- single O adatom on clean TiN(100): r2SCAN+rVV10 (remark: not checked against measurements; the program warned about an electronic state) adatom adsorption energy E_ads (gas-phase atom as zero, negative if bound) -6.107 eV
- silicon-I, O_i–H_i center, charge -1, Cs symmetry, local vibrational mode: the 4th highest of 5, a bend or wag of H across its bond to Si: r²SCAN fractional contribution of the defect's hydrogen atom to the kinetic energy of the mode 0.97, angle between ⟨111⟩ and the displacement of the defect H atom 20 degrees
- one aluminum atom incorporated at the ruthenium lattice site 4.2 Å below the ruthenium/silicon-terminated (110) surface of RuSi with the CsCl-type structure: RPBE on rescaled rev-vdW-DF2 geometries (remark: the same calculation in rev-vdW-DF2 missed its lab check on pure metals) Al_Ru defect formation energy with chemical potentials from solid Al and solid Ru 2.26 eV
- cluster of 3 ruthenium atoms on the molybdenum (110) surface with half a monolayer of oxygen ordered (2×1) in threefold hollow sites, most stable structure found, including reactions with the surface: r2SCAN+rVV10 (remark: this method missed its lab check; it reacts with the surface, and a lower structure may well be missing) energy gain per atom on clustering of isolated adatoms (positive if clustering is favorable) 0.71 eV, energy per atom relative to the bulk metal 1.27 eV, per-atom atomisation energy of the adsorbed cluster into gas-phase atoms, leaving the clean slab 5.40 eV
- zinc-blende indium phosphide (space group F-43m, #216), Si_In, under the most favourable growth conditions for the dopant, Δμ_Si = 0 eV and Δμ_In = -0.36 eV relative to the elemental phases: r2SCAN+rVV10 with HSE06 band edges (remark: not checked against measurements) ΔEf(q = +1) with the Fermi energy at the VBM -0.58 eV, defect formation energy at mid-gap 0.13 eV
- nitrogen substituting for oxygen in amorphous indium zinc oxide with In:Zn = 5:1, at an O site with original In–O bond lengths of 2.06, 2.13 and 2.24 Å, EF at the CBM, referenced to ½N2 and ½O2: r²SCAN (remark: a learned potential made the glass; not checked against measurements, and a related check on crystals missed; one site in one model; in a larger cell the conduction band may take its electrons) formation energy of the defect in the -1 charge state 4.76 eV
- 3C-SiC (space group F-43m), interstitial Ti: r²SCAN Bader charge of the Ti atom in charge state +4 1.58 e, Bader charge of the Ti atom in charge state +3 1.50 e
- ZrO2 in the monoclinic P21/c phase with cation-site fractions of 6.25% Gd and 6.25% Ga and a compensating O-site vacancy fraction of 3.12%, σ = 0, single SQS configuration, Zr28Gd2Ga2O62: HSE (remark: not checked against measurements; 4f levels left out) calculated E_gap (counting any defect levels) 5.42 eV
- a-InGaZnO4 at a low density of 5.53 g/cm³, O atom (bonded to 2 In and 1 Ga; 1.96 Å from the defect) at interstitial H (charge -1; as a hydroxyl; nearest metals Zn at 2.6 Å, In at 2.8 Å, Ga at 2.9 Å, Ga at 2.9 Å and In at 3.1 Å): HSE06 on r2SCAN geometries (remark: such values missed their lab check; a learned potential made the glass; it may ionize in a larger cell; metals trap two of the electrons, and in HSE06 such forms are almost never as stable as charge +1) ¹⁷O quadrupolar coupling constant C_Q 4.61 MHz
- Al2O3/In0.5Ga0.5As(001) stack (cation-terminated substrate), As vacancy (charge +1; 4.8 Å into the In0.5Ga0.5As from the interface; nearest its centre are In at 2.1 Å, In at 2.2 Å and Ga at 3.0 Å) in a stack: PBEsol on HSE06 geometries (remark: atoms' shifts narrowly missed their lab check; one small model of the interface; the alloy is an ordered stand-in) defect-induced As 3d BE shift without final-state effects (mean of 2 atoms 4.0 Å from the defect center, lower signed value of the 2 site types there) 0.34 eV, defect-induced chemical shift of the arsenic 3d binding energy (initial state, one atom, higher-valued of 2 environments at 4.0 Å from the defect centre) 0.40 eV, defect-induced ΔEB(As 3d) (initial state, one atom 4.1 Å from the defect center, lower of 2 distinct values there) 0.17 eV, defect-induced chemical shift of the arsenic 3d binding energy (initial state, one atom, higher-valued of 2 environments at 4.1 Å from the defect centre) 0.26 eV, Ga 2p ΔBE due to the defect (initial state, single atom, r = 4.2 Å from the defect centre) 0.19 eV, defect-induced initial-state As 3d binding-energy shift averaged over 2 atoms 4.3 Å from the defect center 0.23 eV
- low quartz (silica), Mg_Si–C_O center, charge 0, spin 1, about C1 symmetry, nucleus: Mg with 4 O at 1.84 to 2.21 Å, part of the defect, 2.84 Å from the atom with the most spin: HSE (remark: the ground state is unsure; the isotropic part lacks core polarization) A_iso(²⁵Mg) -1.39 MHz, axial component b of the ²⁵Mg hyperfine tensor (A∥ = A_iso + 2b) -0.21 MHz
- the gas-phase dissociative electron attachment e⁻ + VO2F → VOF + O⁻: r2SCAN-D4//ωB97X-D3(BJ) (remark: not checked against measurements) 0 K thermochemical threshold energy 4.64 eV
- NH2/NH-terminated amorphous Si3N4 (4.3 NH2/nm², 4.3 NH/nm²), reaction N-H* + MoCl5 → N-MoCl4* + HCl at a full inhibitor layer of CF3COOH (bound by CF3COOH + NH2* → C2O2F3* + NH3; 3.4 per nm²), lateral cell area: 1.16 nm²: HSE06-D3(BJ)//r2SCAN+rVV10 (remark: not checked against measurements; its edge-sharing tetrahedra may be unusually reactive; one patch of a glass that a learned potential made; the slab has a lower form) transition-state energy relative to the separated reactants 1.53 eV, ETS − EIS, with the adsorbed state as initial state (IS) 2.17 eV, inhibitor-induced shift in transition-state energy (inhibited minus uninhibited surface, each at its best site) 2.79 eV, reaction energy from the separated reactants to the adsorbed products -0.41 eV, reaction energy from the separated reactants to the separated products -0.20 eV
- one Al dopant at a first-layer Ti lattice site of the Ti(0001) slab: r2SCAN+rVV10 on rescaled rev-vdW-DF2 geometries (remark: the same calculation in rev-vdW-DF2 missed its lab check on pure metals; magnetic, but relaxed without spin) Al_Ti defect formation energy with chemical potentials from solid Al and solid Ti -1.49 eV, segregation energy E_seg with respect to the same type of site at a depth of 4.5 Å (negative if this site is favoured) -0.41 eV
- vacant Si site near the SiO2/4H-SiC interface, SiO2 on both polar faces, 5.8 Å into 4H-SiC from interface 1 (Si face, (0001), 4H-SiC/SiO2), site bonded to 4 C: HSE (remark: one site in one model; the defect moves or rebonds away from this site; this method missed its lab check) Hubbard U of the defect level, U_eff, with q = +1 as the middle charge state 0.63 eV, Hubbard U of the defect level, U_eff, with q = 0 as the middle charge state 0.49 eV, Hubbard U of the defect level, U_eff, with q = -1 as the middle charge state -0.14 eV
- SiMeCl3 adsorbed on bare Ru(0001), molecularly adsorbed at 0.99 per nm²: r2SCAN+rVV10 (remark: at best metastable, as a reacted form is lower in r2SCAN+rVV10) shortest Cl(adsorbate)-Ru(surface) bond length 2.62 angstrom, largest Δd(Si-Cl) on adsorption 0.032 angstrom, largest Δd(Si-C) on adsorption -0.010 angstrom, largest Δd(C-H) on adsorption 0.007 angstrom